Simulation summary

| Crystal | Symmetry | Case | Theory | Remark | Result |
|---|---|---|---|---|---|
| Pb₆S₂SeTe₃ | Pmmm | - | r2SCAN meta-GGA | doubtful | harmonic average of the effective mass of holes over crystal directions 0.104 m0 |
| CTe₂ | R3̄m | - | rVV10 | - | harmonic average of the effective mass of holes over crystal directions 0.324 m0; C11 13.34 GPa; C12 9.75 GPa; C13 1.93 GPa; C33 38.90 GPa |
| HgCd₂Mg₂Te₅ | Cm | -2% biaxial strain in the (001) plane | DFT-LDA | - | harmonic average of the effective mass of holes over crystal directions 0.205 m0 |
| KBrF₂ | R3̄m | - | MGGAC | - | harmonic average of the effective mass of holes over crystal directions 2.574 m0 |